First-principles data

[rVV10] WSSe in Pmma, 2D slab, 1 layer: E_vac − E_CBM = 3.90 eV